Simulation summary

Q: What does r²SCAN+rVV10 give for the reaction Sc* + 3 F* + 2 SiCl4(g) → Sc vacancy + ScFCl2(g) + 2 SiFCl3(g) at a top Sc atom (originally bonded to 6 F) on ScF$_3$(100) surface at a six-coordinate site (lateral cell area of 1.62 nm²) (remark: this method missed its lab check on which materials etch; includes a rearrangement of the surface; the vacancy's form may be peculiar to r2SCAN+rVV10)?
A: The ΔE$_{overall}$ per atom removed is 3.72 eV.

Task: estimate the RPBE//r²SCAN+rVV10 result for the reaction La* + 3 F* + 2 Hhfac(g) → La vacancy + LaF(hfac)2(g) + 2 HF(g) at a top La atom (originally bonded to 9 F) on (0001) LaF$_3$ surface (lateral cell area of 1.33 nm²) (remark: r2SCAN+rVV10 missed its lab check on which materials etch).
Answer: ΔE$_{overall}$ per atom removed 2.55 eV